r²SCAN run on theta-Al2O3 (C2/m), vacancy of Al next to interstitial H, in its lowest form at each charge (remark: the supercell may bias an open shell's anisotropy; not checked against measurements) finished: slope of the formation energy with tensile biaxial strain in the (001) plane (charge 0) = 119 meV/%, slope of the formation energy with tensile strain under uniaxial stress along [100] (charge 0) = -14 meV/%
HSE06 on r2SCAN+rVV10 geometries run on polar orthorhombic (Pca21) ZrO2 with Ge on 6.25% of the cation sites, clamped to the polar phase's (001) plane at -2% biaxial strain, in its own lowest orientation, one quasi-random Zr30Ge2O64 cell (remark: not checked against measurements) finished: highest filled level relative to the polar Pca21 film's (aligned at the anions) = -0.05 eV, lowest empty level relative to the polar Pca21 film's (aligned at the anions) = -0.06 eV
r2SCAN+rVV10 on rev-vdW-DF2 geometries run on bare Cu(111), ordered monolayer of the carboxylic acid C7H6O2 (R-COOH → RCOO* + ½ H2, R = phenyl) (remark: this kind of calculation missed its lab check) finished: packing density with the lowest energy per molecule (out of 3.64, 4.55 and 5.21) = 4.55 molecules/nm²
r2SCAN ΔSCF run on amorphous InGaZnO4 of low density (5.53 g/cm³), Zn atom (neighbours O at 1.95, 1.96, 1.98 and 2.09 Å; nearest metal Zn at 2.89 Å; 2.54 Å from the defect) at interstitial H (charge +1; as a hydroxyl; nearest metals Zn at 2.5 Å, In at 2.6 Å, Zn at 2.6 Å, Ga at 2.7 Å and Zn at 2.9 Å) (remark: not checked against measurements; a learned potential made the glass; the structure isn't a minimum in HSE06; includes a lasting rearrangement of the glass; without the cell's charged background, about 0.2 eV higher per unit of positive charge) finished: core-level Zn 2p binding-energy shift (relative to its element's mean in the defect-free film) = 0.52 eV
harmonic transition-state theory on r2SCAN+rVV10//rev-vdW-DF2 run on bond-breaking step that turns adsorbed AlF3 into adsorbed AlF2 plus fluorine adatom on Al/Ni-terminated NiAl(110) (remark: the same calculation in rev-vdW-DF2 missed its lab check on barriers; no saddle was found on the path) finished: log10 of the forward rate constant in s⁻¹ (200 °C) = 5.6, log10 of the forward rate constant in s⁻¹ (300 °C) = 7.2, log10 of the forward rate constant in s⁻¹ (400 °C) = 8.3, log10 of the backward rate constant in s⁻¹ (300 °C, per site at unit coverages) = 13.1, log10 of the reaction probability per collision from the gas (300 °C) = 0.0
GGA-PBEsol run on layered hexagonal (held flat) GaN with Er on 25% of the cation sites, stress-free, one quasi-random Ga36Er12N48 cell (remark: not checked against measurements) finished: lattice constant a = 3.477 Å, lattice constant c = 4.724 Å
optB88-vdW//rev-vdW-DF2 run on HCOOH* → COOH* + H* on Rh(111) already carrying 6.0 × 10¹⁴ Cl adatoms/cm², 1.01 nm² cell (remark: not checked against measurements) finished: reaction energy (each species adsorbed separately) = -0.20 eV
r2SCAN with a full core hole run on a-InZnO (In:Zn = 1:3), O atom (of a hydroxyl; neighbours Zn at 1.94 Å (which has 4 O), Zn at 1.97 Å (4 O), Zn at 2.09 Å (4 O); H at 1.015 Å; 1.02 Å from the defect) at interstitial H (charge +1; as a hydroxyl; nearest metals Zn at 2.4 Å, Zn at 2.5 Å, Zn at 2.5 Å, Zn at 2.5 Å and In at 2.6 Å), 1 eV broadening, energy scale calibrated to ZnO's measured peak (remark: such values missed their lab check; a learned potential made the glass) finished: onset of the O K-edge absorption (where the cross-section reaches 0.25 Mb) = 533.69 eV, centroid of the O K-edge absorption (over 528 to 548 eV) = 540.07 eV, peak energy of the O K-edge absorption (1st of 3 peaks) = 537.2 eV, peak energy of the O K-edge absorption (2nd of 3 peaks) = 541.5 eV, peak energy of the O K-edge absorption (3rd of 3 peaks) = 546.0 eV